First-principles data

ZrSi2 in Cmcm, (100) surface, 9.2 Å film / HSE12s (remark: doubtful: it includes the strain energy of another functional's geometry) / γ_surf: 2.1 J/m²
Pd2Ge3(001) surface in No. 62, thickness t = 6.3 Å / DFT (r2SCAN) / γ_surf: 1.0 J/m²
MgPt2Si2(010) surface in No. 12, thickness t = 3.4 Å / hybrid DFT (HSE06) (remark: doubtful: it includes the strain energy of another functional's geometry) / γ_surf: 1.9 J/m²
InAu2Sb(11-20) surface in No. 187, thickness t = 6.5 Å / hybrid DFT (HSE06) (remark: doubtful: it includes the strain energy of another functional's geometry) / γ_surf: 0.7 J/m²